First-principles data

In4Ga3AlN8 (Pm) by GFN1-xTB (tight binding) -> modulus of rigidity (Hill average) 36.79 GPa, Young's modulus (Voigt–Reuss–Hill average) 96.68 GPa, Poisson's ratio from the Hill-averaged bulk and shear moduli 0.314, empirically estimated Vickers hardness 5.555 GPa, isotropic aggregate V_P 4.907 km/s, isotropic aggregate V_S 2.555 km/s
Ni3Cu3InBi (Pm) by SevenNet-l3i5 (machine-learned potential) (remark: doubtful: it relaxed to a cell whose proportions differ from the given one's by over 8%) -> modulus of rigidity (Hill average) 24.65 GPa, Young's modulus (Voigt–Reuss–Hill average) 68.79 GPa
NaHgP (P63mc) by BLYP -> modulus of rigidity (Hill average) 12.38 GPa, Young's modulus (Voigt–Reuss–Hill average) 32.11 GPa, single-crystal elastic constant C11 75.12 GPa, single-crystal elastic constant C12 34.03 GPa, single-crystal elastic constant C13 3.81 GPa, single-crystal elastic constant C33 34.22 GPa
Hg3SSeTe (P3m1) by DFT-PBE (remark: doubtful) -> modulus of rigidity (Hill average) 11.66 GPa, Young's modulus (Voigt–Reuss–Hill average) 31.90 GPa, single-crystal elastic constant C11 57.98 GPa, single-crystal elastic constant C12 32.85 GPa, single-crystal elastic constant C13 28.11 GPa, single-crystal elastic constant C33 69.15 GPa
LaYAl2O6 (P4/mmm) by DFT (LDA) -> modulus of rigidity (Hill average) 150.8 GPa, Young's modulus (Voigt–Reuss–Hill average) 370.0 GPa, single-crystal elastic constant C11 401.5 GPa, single-crystal elastic constant C12 143.2 GPa, single-crystal elastic constant C13 134.8 GPa
InS (P63/mmc), on the lattice of InSe by PET-OMAD-S+D3(BJ) (machine-learned potential) -> modulus of rigidity (Hill average) 12.44 GPa, Young's modulus (Voigt–Reuss–Hill average) 28.74 GPa, single-crystal elastic constant C11 59.67 GPa, single-crystal elastic constant C12 15.70 GPa, single-crystal elastic constant C13 2.79 GPa, single-crystal elastic constant C33 9.88 GPa
ordered Cd0.5Zn0.5S0.75Se0.25 (Pm) by Stillinger-Weber (force field) -> modulus of rigidity (Hill average) 34.44 GPa, Young's modulus (Voigt–Reuss–Hill average) 88.75 GPa
CdPb3SeTe3 (P4/mmm) by PET-OMat-S (machine-learned potential) -> modulus of rigidity (Hill average) 19.73 GPa, Young's modulus (Voigt–Reuss–Hill average) 50.76 GPa, single-crystal elastic constant C11 94.56 GPa, single-crystal elastic constant C12 14.92 GPa, single-crystal elastic constant C13 12.13 GPa, single-crystal elastic constant C33 88.98 GPa